Computed values

With DFT (PBEsol), we obtain for Pt_Cu in CuRh2Zr (space group P4/mmm) (1 in every 8 substituted) (remark: doubtful) a near-Fermi-level density of states (DOS, window half-width ≈ 0.4 eV) of 0.810 states/eV per atom.
Calculations on Y substituting for Pd in L12 PdCu3 (space group Pm-3m) (1 in 8) with hybrid DFT (HSE06) yield a near-Fermi-level density of states (DOS, window half-width ≈ 0.4 eV) of 0.250 states/eV per atom.
Calculations on HfNi4P2 (space group P42/mnm) with hybrid DFT (HSE06) yield a near-Fermi-level density of states (DOS, window half-width ≈ 0.4 eV) of 0.470 states/eV per atom.
With HSE06+D3(BJ), we obtain for P_Se in 2H-niobium(IV) selenide (1 in every 36 substituted) (remark: doubtful: the cells may differ in a second way, such as a distortion that only some of them made, so their differences needn't come from the stated change) a near-Fermi-level density of states (DOS, window half-width ≈ 0.4 eV) of 0.409 states/eV per atom.
Calculations on Sc5AsTe5 (space group C2/m) with r²SCAN+SOC yield a near-Fermi-level density of states (DOS, window half-width ≈ 0.4 eV) of 0.391 states/eV per atom.
Calculations on a neutral Nb vacancy (next to 7 Nb and 1 Ta) in Ta3Nb8 (space group C2/m) (33-atom cell) with hybrid DFT (HSE06) yield a near-Fermi-level density of states (DOS, window half-width ≈ 0.4 eV) of 1.113 states/eV per atom.
With hybrid DFT (HSE06), we obtain for Ga_Al (site 2 of 2) in Al3Fe4Ge (space group P4/mmm) (1 in every 12 substituted) (remark: doubtful: the cell isn't fully relaxed) a near-Fermi-level density of states (DOS, window half-width ≈ 0.4 eV) of 0.236 states/eV per atom, a DOS spin polarization near EF of -12.66 %, a total spin moment per cell of 16.83 Bohr magnetons and a maximum local spin moment of 2.571 Bohr magnetons.
Calculations on Cd_Sn in SnTi3 (space group Pm-3m) (1 in every 8 substituted) with DFT-LDA yield a near-Fermi-level density of states (DOS, window half-width ≈ 0.4 eV) of 1.512 states/eV per atom.
With optPBE-vdW, we obtain for Nb_Zr (next to 6 P) in Zr4P3S (space group R-3m) (1 in every 16 substituted) (remark: doubtful: the cells may differ in a second way, such as a distortion that only some of them made, so their differences needn't come from the stated change) a near-Fermi-level density of states (DOS, window half-width ≈ 0.4 eV) of 0.461 states/eV per atom.
Calculations on Ge_As (site 1 of 2) in La5As4Sb (space group Immm) (1 in every 12 substituted) with BEEF-vdW yield a near-Fermi-level density of states (DOS, window half-width ≈ 0.4 eV) of 0.375 states/eV per atom.
With DFT (r2SCAN), we obtain for Al3Ir2La (space group P6/mmm) a near-Fermi-level density of states (DOS, window half-width ≈ 0.4 eV) of 0.538 states/eV per atom.
With DFT (r2SCAN), we obtain for InRu3Zr2 (space group P4/mmm) a near-Fermi-level density of states (DOS, window half-width ≈ 0.4 eV) of 0.379 states/eV per atom.